DFT results

Q: What does r²SCAN+rVV10 give for the reaction MoCl5 → MoCl4* + Cl* at a full inhibitor layer of methanethiol (bound by MeSH → CH3S* + ½ H2; 6.2 per nm²) on clean TiN(100) surface (1.78 nm² surface unit cell)?
A: The dTS(Mo–Cl), reacting atoms is 3.36 Å and the dTS(Cl–Ti), reacting atoms is 2.29 Å.